Compound & Symmetry & System & Theory & Remark & Result \\
\hline
HZO & Pc & La$_\text{Zr}$-C$_\text{O}$ pair, polar orthorhombic phase, Hf and Zr in alternate (001) planes, charge -1, on the O site with 2 Hf at 2.13 to 2.25 Å and 2 Zr at 2.13 to 2.26 Å, atom: Zr with 6 O at 2.04 to 2.30 Å and 1 C at 2.13 Å, 2.1 Å from the defect & DFT (r2SCAN) & - & ground-state partial charge on zirconium from Bader analysis 2.49 e; change in Zr Bader charge relative to the perfect crystal -0.18 e \\
an extra Zr atom in amorphous Pd80Si20 & - & relaxed from the largest voids, mean over sites & DFT (r2SCAN) & a learned potential made the glass & Zr Bader charge in the transition state for the lowest-barrier migration hop 1.81 e; V$_{B}$(Zr) at the TS of the lowest-E$_{a}$ hop 12.6 Å3; magnetic moment of Zr at the saddle point of the lowest-barrier hop 0 Bohr magnetons; closest-atom distance from Zr at the transition state of the lowest-barrier diffusion hop 2.54 Å \\
(001) facet of monoclinic-phase ZrO$_{2}$, fluorinated to 7.5 bridging F per nm² & - & surface Zr atom (bonded to 4 O and 2 F, and to Cl of the adsorbate; 0.9 Å below the adsorbate-free surface's top heavy atom) beside reacted SiMe3Cl (split into C3H9Si (on O) and Cl (on Zr)), 0.93 nm⁻² coverage & r²SCAN on r²SCAN+rVV10 geometries & other products may be lower & initial-state Bader charge of Zr (no core hole) 2.68 e; q$_{Bader}$(Zr) with the core hole (hole charge included) 2.70 e \\
AlN(10-10) with one OH on each surface Al atom and one H on each surface N atom & - & Zr atom (bonded to 4 Cl, and to 2 O of the surface) of intact adsorbed ZrCl4, 1.08 nm⁻² coverage & r²SCAN on r²SCAN+rVV10 geometries & the surface is metastable, as it has a lower form & initial-state Bader charge of Zr (no core hole) 2.49 e; q$_{Bader}$(Zr) with the core hole (hole charge included) 2.44 e; adsorbate's uptake of Bader electrons in response to core ionisation (overstates the charge transfer) 0.22 \\
m-hafnium oxide & - & Zr$_\text{Hf}$-Mg$_\text{Hf}$ pair, charge -2, atom: Zr with 7 O at 1.99 to 2.32 Å, part of the defect & DFT (r2SCAN) & - & ground-state partial charge on zirconium from Bader analysis 2.64 e \\
NH$_{2}$/NH-terminated β-Si$_{3}$N$_{4}$(0001) with 6.0 NH$_{2}$ nm⁻² and 6.0 NH nm⁻² & - & Zr atom (in a molecule with no bond to the surface; bonded to 3 N and 5 C) of intact adsorbed ZrCp(NMe2)3, 0.67 nm⁻² coverage & r²SCAN on r²SCAN+rVV10 geometries & - & initial-state Bader charge of Zr (no core hole) 2.27 e; q$_{Bader}$(Zr) with the core hole (hole charge included) 2.13 e; adsorbate's uptake of Bader electrons in response to core ionisation (overstates the charge transfer) 0.06 \\